Calculated properties

1. Ti4Cu3Ni3 (space group Cmme, no. 67), 2 + 2 superlattice: PBEsol mean bond length at the Ni site for 14-fold coordination 2.728 Å